compound; symmetry; case; theory; ΔE_f [eV per atom]
KClO2; No. 63; -; r²SCAN; -0.77
Cs4Co3O8; No. 81; -; r2SCAN+U; -1.19
K3Ag(CN)3; P-1; -; GGA-PBEsol; -0.03
HgSiF6; No. 148; -; r2SCAN+rVV10; -2.78
ThTaN2; No. 62; -; r²SCAN; -1.55
Li5AuSb2; No. 166; -; r2SCAN+rVV10; -0.60
GeSi2N4; Fd-3m; -; GGA-PBE; -0.63
TlNbO4; No. 15; -; r²SCAN; -1.99
LaRu2P2; No. 139; no spin; r²SCAN; -1.16
Ca3Ho4O9; No. 12; -; r²SCAN; -3.61
Li3SrOsN3; No. 148; -; r²SCAN; -0.55
BaMgSi; No. 109; -; r²SCAN; -0.32
ScB4; No. 127; -; r²SCAN; -0.53
Cs2La2CoS5; No. 160; -; r2SCAN+rVV10; -1.77
PrFe2SiC; Cmcm; no spin; GGA-PBE; -0.38
CaHf2TaN5; No. 8; -; GGA-PBEsol; -1.52
Lu2UO5; No. 8; -; r²SCAN; -3.69
CeRhIn; No. 189; -; GGA-PBE; -0.69
CsAlGeSi4; P42/mmc; -; r²SCAN; -0.03
Mn2P3; No. 54; no spin; r²SCAN; -0.24
KBaCoF6; No. 166; -; r2SCAN+U; -3.10
Li3Ag3F13; No. 2; -; r²SCAN; -1.76
Tl3Be2Br11; R32; -; r2SCAN+rVV10; -0.80
LiNiF3; No. 1; -; r2SCAN+rVV10; -2.61